Calculated properties

When a (101) slab of Nb2Co (I4/mcm) (3.8 Å film) is calculated with r2SCAN+rVV10, the density of states within about 0.2 eV of the Fermi level is 1.190 states/eV per atom.

We ran HSE06+D3(BJ) on an atomically thin sheet of ZrTe2 (R-3m) (4 layers) and found that its density of states within about 0.2 eV of the Fermi level is 0.147 states/eV per atom.

When the Li_Cu defect (site 1 of 2) in BaCu3O4 (Cmmm) (8.33% Li) is calculated with PBEsol+DMFT, the largest lasting moment of a d shell in the paramagnet is 0.642 μB and the largest instantaneous moment of a d shell is 0.914 μB.

We ran PBEsol on a (100) slab of ordered Mg0.4Zn0.6S (I-4m2) (3.9 Å film) and found that its ionization potential is 6.33 eV.

When a neutral In vacancy in AuAg5In2 (Pbam) (32-atom cell, from the pure elements) is calculated with HSE06 (remark: doubtful: it includes the strain energy of another functional's geometry), the formation energy is 0.88 eV.

When a (10-10) slab of Mg3RhAg2 (P-3m1) (7.8 Å film) is calculated with r2SCAN+D3(BJ)-ATM, the work function is 3.83 eV.

When the (100) surface of NiAl2 (Immm) (7.8 Å film) is calculated with vdW-DF-cx, the work function is 4.39 eV.

We ran optB88-vdW on In substituting for Ge (site 2 of 3) in IrGe4 (P3121) (1 in 24) and found that its density of states within about 0.4 eV of the Fermi level is 0.264 states/eV per atom.

When a (101) slab of Y5PdCu4 (P4/mmm) (10.1 Å film) is calculated with HISS, the work function is 3.45 eV.

We ran HSE06 on Y6Ge2SnSe3 (P-1) and found that its density of states within about 0.4 eV of the Fermi level is 0.172 states/eV per atom.

We ran HSE12 on a (010) slab of Sc3SiTe2 (C2/m) (18.0 Å film) and found that its work function is 3.61 eV.

When a (11-20)-cut slab of SrNiSi2 (about 10 Å thick (on the ordered crystal's own axes), with Pt for the outermost Ni) is calculated with r2SCAN, the work function is 3.47 eV.

We ran PBEsol on a (110) slab of ZnCN2 (I-42d) (12.4 Å film) and found that its ionization potential is 6.15 eV.

We ran MS1 on a (11-20) slab of BaPtZn (P-6m2) (17.5 Å film) and found that its work function is 2.71 eV.

We ran r2SCAN on Ni5O8 (C2/m) (remark: not the ground state) and found that its lattice constant a is 9.164 Å, its lattice constant b is 5.578 Å, its lattice constant c is 4.770 Å, its density is 5.772 g/cm³, its mean distance to the nearest neighbour is 1.854 Å and its β of the conventional cell is 95.90 °.

When Zn2SiO4 (R-3) is calculated with PBEsol, the formation energy is -2.09 eV/atom. When it is measured, the formation enthalpy is -1584 kJ/mol, or -2.345 eV/atom (willemite, 298 K).